amorphous HfO$_{2}$ with 6.7 OH/nm², reaction O-H* + Ru(tmm)(CO)3 → O-Ru(CO)3(tmm·H)* (Ru(tmm)(CO)3 = tricarbonyl(trimethylenemethane)ruthenium) at a full inhibitor layer of bis(dimethylamino)dimethylsilane (bound by SiMe2(NMe2)2 + H* → SiC4H12N* + C2H7N; 1.7 per nm²), 1.19 nm² supercell, gas pressure 10 Pa | transition-state theory on rev-vdW-DF2//r2SCAN+rVV10 (remark: not checked against measurements; one patch of a glass that a learned potential made; with estimated vibrations) | log10 of the forward rate constant from the adsorbed state (s⁻¹) at 250 °C -8.6
p(2×1)-O/Mo(110) (0.5 ML, threefold hollow), surface Mo atom (bonded to O and 10 Mo, and to O and Ru of the adsorbate; 1.1 Å below the adsorbate-free surface's top heavy atom) beside reacted RuO4 (split into O3Ru (on Mo) and O (on Mo)), surface coverage 0.89 nm⁻² | r2SCAN+rVV10 (remark: other products may be lower) | bonded Mo–O distance 2.05 Å | minimum bond distance r$_{min}$(Mo–Mo) 2.61 Å | maximum Mo–Mo bond length 3.21 Å | Mo–O bond length to the adsorbate 2.05 Å | Mo–Ru bond length to the adsorbate 2.73 Å
amorphous SiO$_{2}$ network, reaction Si-O + HBr → Si-Br + H-O of one molecule with one Si-O bond, for one 1.63 Å Si–O bond chosen for its low-energy transition state, attacked Si coordinated by 4 O, leaving O by 2 Si, Si–O–Si angle 122° | r2SCAN+rVV10 (remark: not checked against measurements; a learned potential made the glass) | pre-reaction complex (PRC) formation energy from the free gas molecule and the empty glass host -0.51 eV
Ge-substituted Pca2₁ Hf$_{0.5}$Zr$_{0.5}$O$_{2}$, 6.25% of cation sites, σ = 0, Hf$_{15}$Zr$_{15}$Ge$_{2}$O$_{64}$ SQS (one configuration), homogeneous P reversal through P4_2/nmc | LDA (remark: not checked against measurements) | ferroelectric switching barrier 32.1 meV per formula unit | E$_{reversed}$ − E$_{initial}$ (dopants fixed in place) 9.2 meV per formula unit | P$_{sp}$ (half the switching charge along c) 49.1 μC cm⁻²